At the RPBE on r2SCAN geometries level, the Co_Zr defect in hexagonal ZrB₂ (zirconium diboride) [P6/mmm, hexagonal] (remark: not checked against measurements; may not be converged with the cell's size) shows a dissolution energy of Co with elemental bulk Co and Zr as reference states of 4.44 eV. According to RPBE on rescaled r2SCAN geometries, the S–vacancy complex in cubic Rh (rhodium) [Fm3̄m, cubic] (relative to the vacancy-free host, S adjacent to 8 Rh, H₂S as S source and H₂ as by-product) (remark: not checked against measurements) has a solution energy without ZPE correction of 1.43 eV and a zero-point-corrected dissolution energy (zero-point term from r²SCAN) of 1.33 eV. According to r2SCAN+rVV10, one H2 molecule in amorphous-phase ZrO₂ (most favorable site in one cell, center to nearest glass atom 2.39 Å before insertion, shortest contact after insertion 2.18 Å for H–O) (remark: not checked against measurements; a learned potential made the glass; for the intact gas, which may also react with the glass) has an incorporation energy E_inc (free-gas reference, negative means bound) of 0.03 eV and a ZPE term in the dissolution energy of 0.14 eV. According to PBEsol on r2SCAN geometries, the Cu_Ti defect in cubic RuTi [Pm3̄m, cubic] (remark: not checked against measurements; may not be converged with the cell's size) has a dissolution energy of Cu with elemental bulk Cu and Ti as reference states of 1.78 eV. According to HSE06 on r2SCAN geometries, interstitial Mo in amorphous Al₂O₃ (q = +3, midgap Fermi level, mean over the most stable site in each supercell) (remark: not checked against measurements; a learned potential made the glass; the glass settled further in some cells) has a formation energy with μ_Mo set to the energy of an isolated Mo atom of -4.04 eV. At the r²SCAN level, an added molybdenum atom in amorphous SiO₂ with OH/Si = 1/6 (q = +3, midgap Fermi level, mean over the most stable site in each supercell) (remark: not checked against measurements; the glass is a bond-switching model; the glass settled further in some cells) shows a solution energy referenced to bulk Mo of 6.93 eV and a formation energy with μ_Mo set to the energy of an isolated Mo atom of 1.32 eV. At the RPBE on r2SCAN geometries level, the Si_Ta defect in hexagonal TaN (tantalum nitride) [P6̄m2, hexagonal] (rich limits from the elemental reference phases or the onset of spontaneous vacancy formation, neglecting secondary compound phases) (remark: not checked against measurements) shows a solution energy of Si under Ta-rich conditions, relative to bulk Si of 3.72 eV and a solution energy of Si under N-rich conditions, relative to bulk Si of 1.83 eV. At the r2SCAN+rVV10 on rescaled r2SCAN geometries level, the Clᵢ defect in cubic IrAl [Pm3̄m, cubic] (ground-state configuration, Cl adjacent to 2 Al and 2 Ir, for HCl reacting to give dissolved Cl and free H₂) (remark: not checked against measurements; the real crystal is probably full of vacancies, unlike this ideal one; the small cell strains the interstitial, raising its energy) shows a solution energy without ZPE correction of 9.39 eV and a zero-point-corrected dissolution energy (zero-point term from r²SCAN) of 9.42 eV. According to r²SCAN, the Br–vacancy complex in cubic Mo (molybdenum) [Im3̄m, cubic] (Br adjacent to 14 Mo, relative to the vacancy-free host and Br₂ gas) (remark: not checked against measurements) has a solution energy without ZPE correction of 3.49 eV and an E_sol (with ZPE) of 3.49 eV. According to RPBE on r2SCAN geometries, Ru on Al's site in TiAl3 [I4/mmm] (the lowest of the inequivalent sites, rich limits set by the pure elements or spontaneous vacancies, ignoring other compounds) (remark: not checked against measurements) has a solution energy of Ru under Ti-rich conditions, relative to bulk Ru of -0.20 eV and a solution energy of Ru under Al-rich conditions, relative to bulk Ru of 0.31 eV. At the PBEsol on r2SCAN geometries level, interstitial Ir in amorphous W₆₄B₂₀N₁₆ (relaxed from the largest voids, site-averaged) (remark: not checked against measurements; a learned potential made the glass) shows a solution energy referenced to bulk Ir of 0.09 eV. According to rev-vdW-DF2 on r2SCAN+rVV10 geometries, one He atom in amorphous Zr2Al2O7 (at one cell's lowest site, centred 2.55 Å from the nearest atom of the undisturbed glass, closest contact He to O 2.57 Å) (remark: not checked against measurements; a learned potential made the glass) has an incorporation energy E_inc (free-gas reference, negative means bound) of 0.15 eV. At the PBEsol on rescaled r2SCAN geometries level, the S–vacancy complex in cubic Pd (palladium) [Fm3̄m, cubic] (S adjacent to 8 Pd, relative to the vacancy-free host and S₂ gas) (remark: not checked against measurements; run without spin, though r2SCAN would give the crystal moments) shows a solution energy without ZPE correction of -0.86 eV and a zero-point-corrected dissolution energy (zero-point term from r²SCAN) of -0.85 eV. At the PBEsol on rescaled r2SCAN geometries level, the Sᵢ defect in cubic Al₃Sc (scandium trialuminide) [Pm3̄m, cubic] (ground-state site, S neighbors: 5 Al, host Al off-lattice, S source: H₂S, by-product: H₂) (remark: not checked against measurements) shows a solution energy without ZPE correction of 2.21 eV and a zero-point-corrected dissolution energy (zero-point term from r²SCAN) of 2.11 eV. According to PBE0-D3(BJ) on r2SCAN+rVV10 geometries, one CO molecule in amorphous-phase SiO₂ (most favorable site in one cell, center to nearest glass atom 3.05 Å before insertion, shortest contact after insertion 2.99 Å for C–O) (remark: not checked against measurements; a learned potential made the glass) has an incorporation energy E_inc (free-gas reference, negative means bound) of -0.26 eV. At the r2SCAN+rVV10 on r2SCAN geometries level, interstitial Zn in amorphous ZrO₂ (q = +2, midgap Fermi level, mean over the most stable site in each supercell) (remark: not checked against measurements; a learned potential made the glass) shows a solution energy referenced to bulk Zn of -1.31 eV and a formation energy with μ_Zn set to the energy of an isolated Zn atom of -2.99 eV.